Calculated properties

| formula | space group | case | method | walk-off of the best phase-matched direction at 1550 nm [degrees] | birefringence at 1550 nm | shortest phase-matched harmonic [nm] |
|---|---|---|---|---|---|---|
| NbSbO4 | #9 | wavelength: 1550 | crystal optics for second-harmonic generation (r2SCAN+rVV10's bands, shifted to HSE06's gap) | 0.8 | 0.075 | 603 |
| K2SeS2 | #36 | wavelength: 1550 | crystal optics for second-harmonic generation (r2SCAN+rVV10's bands, shifted to HSE06's gap) | 11.9 | 0.521 | 655 |
| Pb(IO3)F | #29 | wavelength: 1550 | crystal optics for second-harmonic generation (r2SCAN+rVV10's bands, shifted to HSE06's gap) | 5.4 | 0.218 | 282 |
| Sr2Pb2BrCl7 | Pm | wavelength: 1550 | crystal optics for second-harmonic generation (r2SCAN+rVV10's bands, shifted to HSE06's gap) | 0.9 | 0.051 | 524 |